Calculated properties

| crystal | space group | method | longitudinal elastic modulus (AMSET input) [GPa] |
|---|---|---|---|
| ZnInGaTe4 | I-4 | strained cells' stresses (r²SCAN+rVV10) | 62 |